{"compound": "C₂₀H₁₀N₂", "space_group": "P-1, triclinic", "system": "pressure: 2 GPa", "method": "HSE06+D3", "theoretical smallest direct gap [eV]": 1.399}
{"compound": "ordered Mg₀.₅Zn₀.₅MoP₂", "space_group": "P-3m1, trigonal", "method": "TASK", "density of states within about 0.2 eV of the Fermi level [states/eV per atom]": 0.113}
{"compound": "ordered Zr₀.₅Ti₀.₅PdSi", "space_group": "R3m, rhombohedral", "method": "SevenNet-0+D3(BJ) (machine-learned potential)", "shear modulus (Hill average) [GPa]": 8.27, "Young's modulus (Hill average) [GPa]": 24.37, "elastic constant C11 [GPa]": 182.4, "elastic constant C12 [GPa]": 142.7, "elastic constant C13 [GPa]": 138.1, "elastic constant C33 [GPa]": 173.2}
{"compound": "Pd₆ScSb", "space_group": "P4/mmm, tetragonal", "system": "(100)-plane biaxial strain: +1.2%", "method": "PBEsol", "theoretical band gap [eV]": 0.00}
{"compound": "Al₇FeMn₄Lu", "space_group": "Imm2, orthorhombic", "method": "PBE", "energy of formation [eV per atom]": -0.32}
{"compound": "Ni₃Ba", "space_group": "R-3m, rhombohedral", "system": "(0001)-plane biaxial strain: +3%", "method": "WC", "density of states within about 0.2 eV of the Fermi level [states/eV per atom]": 1.093, "mean Fermi velocity [10⁵ m/s]": 2.437}
{"compound": "orthorhombic beryllium silicon nitride", "system": "(001)-plane biaxial strain: -0.75%", "method": "HSE06", "longest distance from Si to its first shell of neighbours [Å]": 1.745, "strain normal to the (001) plane [%]": 0.227}
{"compound": "InRhZrMg", "space_group": "F-43m, cubic", "method": "r²SCAN+rVV10", "energy of formation [eV per atom]": -0.55}